Calculated properties

| compound | case | method | remark | infrared intensity (per cell, summed over both in-plane directions) [km/mol] |
|---|---|---|---|---|
| hydroxylated α-cristobalite SiO2(101) (single silanols, 4.9 OH/nm²) | band of the bend of OH bonded to Si (mixed with the Si-O stretch of OH bonded to Si; the lower in wavenumber of 2 such; one mode per cell) at the reacting site before the step Hf-O-H* + AlMe3 → Hf-O-AlMe2* + CH4 (earlier: HfCl4 binds at O-H and loses Cl as HCl, then H2O replaces the grafted group's Cl with OH, releasing HCl (three times)), 1.6 nm² per periodic cell | DFT-PBEsol | not checked against measurements; rough, from few k-points | 84 |